Calculated properties

compound, space group, case, theory, atomic volume [Å³ per atom]
InTaS2, #194, -, GGA-PBE, 21.6
Ti2PbBaO6, #107, "(001) biaxial strain, ε = -0.8%", GGA-PBEsol, 12.7
RuHfN2, #187, -, rSCAN, 10.9
VTaSe5, #107, 0.5 GPa, GGA-PBE, 37.2
CuGd2S4, #139, -, MACE-MPA-0 (machine-learned potential), 20.5
Cd4Hg4Te7Se, P3m1, +0.8% biaxial strain in the (10-10) plane, SevenNet-l3i5 (machine-learned potential), 36.3
MoWO6, #99, "(001) biaxial strain, ε = -1.2%", PET-OMat-S (machine-learned potential), 14.1
In3GaNSb3, Amm2, -, GGA-PBEsol, 27.5